First-principles data

1. hexagonal As2 Be3 [P63/mmc]: r²SCAN+D4 (remark: without LO-TO splitting) top optical phonon 656 cm-1